Computed values

crystal & space group & method & remark & result \\
\hline
In$_4$NPAs$_2$ & I$\bar{4}$, tetragonal & r²SCAN & - & wavenumber of the lowest-lying optical phonon at the Brillouin zone centre (negative if imaginary) 62.10 cm⁻¹ \\
CdAl$_4$P$_4$Se & R3m, rhombohedral & GGA-PBEsol & - & hole conductivity effective mass (directional harmonic mean) 0.421 m₀; Hill-averaged shear modulus G$_H$ 37.26 GPa; Hill Young's modulus E$_H$ 96.60 GPa; c$_{11}$ 135.3 GPa; c$_{12}$ 51.81 GPa \\
InAl$_4$N$_2$As$_3$ & R3m, rhombohedral & GGA-PBEsol & without LO-TO splitting & ω$_{max}$(Γ) 670 cm⁻¹ \\
Hg$_5$S$_3$Te$_2$ & I$\bar{4}$m2, tetragonal & r²SCAN & - & volume 29.6 Å3/atom \\